orthorhombic RuV3O8 (space group No. 65) by DFT-PBE (remark: doubtful) => cell volume per atom 10.1 A^3/atom
cubic Rh2CdSn (space group No. 225), P = 7.5 GPa by DFT-PBEsol => cell volume per atom 15.5 A^3/atom
monoclinic ordered Hf0.4Zr0.2Ti0.4N (space group No. 8) by DFT-PBE => cell volume per atom 11.0 A^3/atom
TiBiAl2O6 (space group R3) by DFT-PBE => cell volume per atom 10.6 A^3/atom